Computed values

1. Sn diffusion along the Σ3 (111)[1-10] symmetric tilt grain boundary in fcc Rh: r²SCAN (remark: this method missed its lab check) substitutional tin energy relative to the most stable tin state there 0.00 eV, relative stability of the Sn_Rh–V_Rh pair (energy above the most stable Sn state there) 1.32 eV